Within rev-vdW-DF2, PbCdO<sub>2</sub> in P4/nmm, No. 129 is found to have an electron effective mass m* of 0.51 m0.
cadmium metastannate in R32, No. 155 was studied in MACE-MPA-0+D3(BJ) (machine-learned potential), where its softest optical mode frequency at q = 0 (negative if unstable) equals 80.17 cm⁻¹.
Within PBEsol, DyCeFe2Si2 in P4mm is found to have an a of 3.996 Å, a length of lattice vector c of 6.441 Å, a theoretical density of 7.597 g/cm3, a mean nearest-neighbour (NN) spacing of 2.489 Å, a smallest first-neighbour distance of silicon of 2.302 Å and a longest Si–neighbour distance in the first coordination sphere of 2.318 Å.
A 2D slab of WSSe was studied in PBE+SOC (remark: doubtful), where its work function equals 4.93 eV.
Mg2ZrGeO6 in R3 was studied in GW (G₀W₀@PBEsol), where its calculated band gap E<sub>g</sub> equals 5.78 eV.
Within PBE0, NaY<sub>2</sub>CuS<sub>4</sub> in Cmcm, No. 63 (uniaxial strain ε = +0.75% along [001]) is found to have a calculated band gap E<sub>g</sub> of 2.55 eV.
Within PET-OMat-S (machine-learned potential), Au<sub>2</sub>Pb in Fd-3m, No. 227 is found to have a G<sub>H</sub> of 7.22 GPa, a Young's modulus (Voigt–Reuss–Hill average) of 21.08 GPa, an elastic stiffness constant C<sub>11</sub> of 89.72 GPa, an elastic stiffness constant C<sub>12</sub> of 83.10 GPa and an elastic stiffness constant C<sub>44</sub> of 12.09 GPa.
Within PBE, rock-salt titanium carbide in Fm-3m, No. 225 is found to have an a of 4.333 Å, a theoretical density of 4.888 g/cm3, a mean nearest-neighbour (NN) spacing of 2.167 Å and a shortest interatomic distance involving Ti of 2.167 Å. In experiments on it, a = 4.332 Å (NaCl type) and the density is 4.93 g/cm³ (face-centred cubic, 298 K).